When Cd2Sn2As2BiSb (space group C2, #5) (-1.2% strain applied along the [100] axis) is calculated with PBEsol (remark: without LO-TO splitting), the maximum zone-center phonon frequency (no LO-TO splitting) is 201 cm^-1.